1. Zr5Ga2Ge (I4/mcm, #140): DFT-r2SCAN (ρλ)_max (worst transport axis) 30.7 ×10⁻¹⁶ Ω m², degree of transport spin polarisation 47 %
2. Ca2RhPd3Ge4 (P-4m2, #115): DFT-r2SCAN (ρλ)_max (worst transport axis) 72.7 ×10⁻¹⁶ Ω m²
3. PdZn5 (Pmmn, #59): DFT-r2SCAN (ρλ)_max (worst transport axis) 10.9 ×10⁻¹⁶ Ω m²
4. HfCoGa (P-62m, #189): DFT-r2SCAN (ρλ)_max (worst transport axis) 25.5 ×10⁻¹⁶ Ω m², degree of transport spin polarisation 12 %